First-principles data

When 2H-phase WS$_{2}$ (P63/mmc) with 2.08% Si-for-S substitution (dopant concentration 7.7×10²⁰ cm⁻³) (layered bulk, neutral dopants in a periodic supercell, undoped r2SCAN+rVV10 lattice parameters, without SOC) is calculated with TASK on r²SCAN+rVV10 geometries (remark: not checked against measurements; the valence band edge is ill-defined), the calculated center of gravity of the in-gap impurity band relative to the valence-band maximum is 0.19 eV, the calculated onset of the in-gap impurity band (VBM set to zero) is 0.11 eV, the calculated high-energy edge of the impurity band in the forbidden gap, measured from the top of the valence band is 0.39 eV, the filling factor of the impurity band within the energy gap is 0.0 %, the weight of the in-gap impurity states on the Si site is 23 % and the degree of localisation of the in-gap impurity band on the atoms neighbouring Si is 22 %.
We ran LAK on r²SCAN geometries on F-43m 3C-SiC with Mg impurities filling 6.25% of the C sites (N_Mg = 3.0×10²¹ cm⁻³) (periodic doping, neutral charge state, lattice vectors held at pristine r2SCAN values, 3m symmetry at the dopant, SOC off) (remark: not checked against measurements; another form is close in energy, and other methods may prefer it) and found that its calculated center of gravity of the in-gap impurity band relative to the valence-band maximum is 1.60 eV, its calculated onset of the in-gap impurity band (VBM set to zero) is 1.32 eV, its calculated high-energy edge of the impurity band in the forbidden gap, measured from the top of the valence band is 1.93 eV, its filling factor of the impurity band within the energy gap is 100 %, its weight of the in-gap impurity states on the Mg site is 4 % and its degree of localisation of the in-gap impurity band on the atoms neighbouring Mg is 41 %.
When GaP (F-43m) with C on 6.25% of the Ga sites (1.5×10²¹ cm⁻³) (periodic array of neutral dopants, at the undoped r2SCAN lattice, no spin-orbit coupling) is calculated with r²SCAN (remark: not checked against measurements), the calculated center of gravity of the in-gap impurity band relative to the valence-band maximum is 1.46 eV, the calculated onset of the in-gap impurity band (VBM set to zero) is 0.92 eV, the calculated high-energy edge of the impurity band in the forbidden gap, measured from the top of the valence band is 1.63 eV, the filling factor of the impurity band within the energy gap is 50 %, the weight of the in-gap impurity states on the C site is 18 % and the degree of localisation of the in-gap impurity band on the atoms neighbouring C is 33 %.
When monoclinic β-Ga$_{2}$O$_{3}$ (C2/m) with 1.67% of the Ga atoms replaced by B (6.3×10²⁰ cm⁻³) (periodic neutral impurity centers of C$_{1h}$ symmetry, 4 O in the first coordination shell, pristine r2SCAN lattice vectors, non-SOC calculation) is calculated with LAK on r²SCAN geometries (remark: not checked against measurements; another form is close in energy, and other methods may prefer it), the calculated center of gravity of the in-gap impurity band relative to the valence-band maximum is 0.16 eV, the calculated onset of the in-gap impurity band (VBM set to zero) is 0.14 eV, the calculated high-energy edge of the impurity band in the forbidden gap, measured from the top of the valence band is 0.17 eV, the filling factor of the impurity band within the energy gap is 100 %, the weight of the in-gap impurity states on the B site is 0.0 % and the degree of localisation of the in-gap impurity band on the atoms neighbouring B is 55 %.
When Cd-substituted Si$_{3}$Ge (P-4m2, 6.25% of Ge atoms replaced, dopant density 7.5×10²⁰ cm⁻³) (ordered alloy, neutral dopants in a periodic supercell, undoped r2SCAN lattice parameters, without SOC) is calculated with TASK on r²SCAN geometries (remark: not checked against measurements; its carriers are neither clearly free nor bound; the valence band edge is ill-defined), the calculated center of gravity of the in-gap impurity band relative to the valence-band maximum is 0.13 eV, the calculated onset of the in-gap impurity band (VBM set to zero) is -0.15 eV, the calculated high-energy edge of the impurity band in the forbidden gap, measured from the top of the valence band is 0.36 eV, the filling factor of the impurity band within the energy gap is 25 %, the weight of the in-gap impurity states on the Cd site is 15 % and the degree of localisation of the in-gap impurity band on the atoms neighbouring Cd is 24 %.
When Bi-doped ZnO (P63mc, 6.25% of Zn sites substituted, 2.6×10²¹ cm⁻³) (neutral dopants in a periodic supercell, undoped r2SCAN lattice parameters, without SOC) is calculated with HSE06 on r²SCAN geometries (remark: not checked against measurements), the calculated center of gravity of the in-gap impurity band relative to the valence-band maximum is 0.41 eV, the calculated onset of the in-gap impurity band (VBM set to zero) is 0.00 eV, the calculated high-energy edge of the impurity band in the forbidden gap, measured from the top of the valence band is 0.60 eV, the filling factor of the impurity band within the energy gap is 100 %, the weight of the in-gap impurity states on the Bi site is 20 % and the degree of localisation of the in-gap impurity band on the atoms neighbouring Bi is 59 %.
We ran HSE06 on r²SCAN+rVV10 geometries on 2H-MoSe2 (P63/mmc) with Os on 4.17% of the Mo sites (6.7×10²⁰ cm⁻³) (bulk layered crystal, periodic array of neutral dopants, at the undoped r2SCAN+rVV10 lattice, site symmetry mm2, no spin-orbit coupling) (remark: not checked against measurements; another form is close in energy, and other methods may prefer it) and found that its calculated center of gravity of the in-gap impurity band relative to the valence-band maximum is 0.40 eV, its calculated onset of the in-gap impurity band (VBM set to zero) is 0.28 eV, its calculated high-energy edge of the impurity band in the forbidden gap, measured from the top of the valence band is 0.47 eV, its filling factor of the impurity band within the energy gap is 100 %, its weight of the in-gap impurity states on the Os site is 19 % and its degree of localisation of the in-gap impurity band on the atoms neighbouring Os is 11 %.
We ran LAK on r²SCAN geometries on InP (F-43m) with Cl replacing 3.12% of the P atoms (6.1×10²⁰ cm⁻³) (periodic array of neutral dopants, at the undoped r2SCAN+rVV10 lattice, site symmetry m, no spin-orbit coupling) (remark: not checked against measurements; the host is distorted throughout the cell) and found that its calculated center of gravity of the in-gap impurity band relative to the valence-band maximum is 0.32 eV, its calculated onset of the in-gap impurity band (VBM set to zero) is 0.23 eV, its calculated high-energy edge of the impurity band in the forbidden gap, measured from the top of the valence band is 0.36 eV, its filling factor of the impurity band within the energy gap is 100 %, its weight of the in-gap impurity states on the Cl site is 9 % and its degree of localisation of the in-gap impurity band on the atoms neighbouring Cl is 36 %.
When BAs (F-43m) with 6.25% of the B atoms replaced by Cd (2.3×10²¹ cm⁻³) (neutral dopants in a periodic supercell, undoped r2SCAN lattice parameters, without SOC) is calculated with LAK on r²SCAN geometries (remark: not checked against measurements; its carriers are neither clearly free nor bound; the valence band edge is ill-defined), the calculated center of gravity of the in-gap impurity band relative to the valence-band maximum is 0.05 eV, the calculated onset of the in-gap impurity band (VBM set to zero) is -0.37 eV, the calculated high-energy edge of the impurity band in the forbidden gap, measured from the top of the valence band is 0.62 eV, the filling factor of the impurity band within the energy gap is 59 %, the weight of the in-gap impurity states on the Cd site is 14 % and the degree of localisation of the in-gap impurity band on the atoms neighbouring Cd is 32 %.
We ran r²SCAN on MgZnO2 (Pmc21) with Sb on 6.25% of the Zn sites (1.3×10²¹ cm⁻³) (ordered alloy, periodic array of neutral dopants, at the undoped r2SCAN lattice, site symmetry m, no spin-orbit coupling) (remark: not checked against measurements; another form is close in energy, and other methods may prefer it) and found that its calculated center of gravity of the in-gap impurity band relative to the valence-band maximum is 0.88 eV, its calculated onset of the in-gap impurity band (VBM set to zero) is 0.78 eV, its calculated high-energy edge of the impurity band in the forbidden gap, measured from the top of the valence band is 0.93 eV, its filling factor of the impurity band within the energy gap is 100 %, its weight of the in-gap impurity states on the Sb site is 19 % and its degree of localisation of the in-gap impurity band on the atoms neighbouring Sb is 51 %.
When Ia-3 In$_{2}$O$_{3}$ with 9.5×10²⁰ S atoms/cm³ occupying 2.08% of the O positions (neutral dopants in a periodic supercell, undoped r2SCAN lattice parameters, without SOC) is calculated with LAK on r²SCAN geometries (remark: not checked against measurements), the calculated center of gravity of the in-gap impurity band relative to the valence-band maximum is 0.32 eV, the calculated onset of the in-gap impurity band (VBM set to zero) is 0.21 eV, the calculated high-energy edge of the impurity band in the forbidden gap, measured from the top of the valence band is 0.43 eV, the filling factor of the impurity band within the energy gap is 100 %, the weight of the in-gap impurity states on the S site is 22 % and the degree of localisation of the in-gap impurity band on the atoms neighbouring S is 7 %.